Computed values

Calculations on monoclinic CaLaLiS3 (space group C2/m, #12) with PBEsol yield a polycrystalline transverse sound velocity of 2.733 km s⁻¹ and a Debye temperature Θ_D from the average sound velocity of 321.9 K. With PBEsol, we obtain for orthorhombic CGe2Si2 (space group Imm2, #44) a polycrystalline transverse sound velocity of 3.926 km s⁻¹ and a Debye temperature Θ_D from the average sound velocity of 507.3 K. With PET-MAD-S 1.6 (machine-learned potential), we obtain for orthorhombic SiTeS (space group I2_12_12_1, #24) a polycrystalline transverse sound velocity of 2.112 km s⁻¹ and a Debye temperature Θ_D from the average sound velocity of 228.4 K. With PET-OMAD-S (machine-learned potential), we obtain for Li6Cl2IBr3 (space group P1) a polycrystalline transverse sound velocity of 1.494 km s⁻¹ and a Debye temperature Θ_D from the average sound velocity of 173.8 K. Calculations on K3BrCl2F6 (space group C2/m) with PET-MAD-S 1.6 (machine-learned potential) yield a polycrystalline transverse sound velocity of 1.375 km s⁻¹ and a Debye temperature Θ_D from the average sound velocity of 164.9 K. Calculations on monoclinic Be2Si2Bi3Sb (space group C2, #5) with PBEsol yield a polycrystalline transverse sound velocity of 2.281 km s⁻¹ and a Debye temperature Θ_D from the average sound velocity of 253.9 K. Calculations on In5AlP6 (space group R3) with PBEsol yield a polycrystalline transverse sound velocity of 2.742 km s⁻¹ and a Debye temperature Θ_D from the average sound velocity of 313.9 K. Calculations on cubic NaAgLiRhH6 (space group F-43m, #216) with vdW-DF3-opt1 yield a polycrystalline transverse sound velocity of 2.638 km s⁻¹ and a Debye temperature Θ_D from the average sound velocity of 424.1 K. With PBEsol, we obtain for AuAg (space group R-3m) a polycrystalline transverse sound velocity of 1.481 km s⁻¹ and a Debye temperature Θ_D from the average sound velocity of 194.8 K. With GFN1-xTB (tight binding), we obtain for monoclinic Ag2HgCl2Br2 (space group C2, #5) (remark: doubtful: it relaxed to a cell whose proportions differ from the given one's by over 8%) a polycrystalline transverse sound velocity of 0.901 km s⁻¹ and a Debye temperature Θ_D from the average sound velocity of 94.06 K. With PET-MAD-S 1.6 (machine-learned potential), we obtain for orthorhombic Mg2Hg2TeSe3 (space group Fmm2, #42) a polycrystalline transverse sound velocity of 1.562 km s⁻¹ and a Debye temperature Θ_D from the average sound velocity of 169.3 K. With PET-OMAD-S (machine-learned potential), we obtain for Ti2NbAl9 (space group P-3m1) a polycrystalline transverse sound velocity of 3.826 km s⁻¹ and a Debye temperature Θ_D from the average sound velocity of 508.8 K. With optPBE-vdW, we obtain for orthorhombic Na2Li4PSb (space group Pmm2, #25) a polycrystalline transverse sound velocity of 2.621 km s⁻¹ and a Debye temperature Θ_D from the average sound velocity of 314.4 K. With PET-OMat-S (machine-learned potential), we obtain for monoclinic Li2PbGeSe3S (space group Cm, #8) a polycrystalline transverse sound velocity of 1.849 km s⁻¹ and a Debye temperature Θ_D from the average sound velocity of 210.6 K. Calculations on rhombohedral BaCaBiSbO6 (space group R3, #146) with MACE-MPA-0 (machine-learned potential) yield a polycrystalline transverse sound velocity of 2.861 km s⁻¹ and a Debye temperature Θ_D from the average sound velocity of 381.6 K. With PBEsol, we obtain for LiCuIn2Te2Se2 (space group Fmm2) a polycrystalline transverse sound velocity of 1.755 km s⁻¹ and a Debye temperature Θ_D from the average sound velocity of 193.6 K.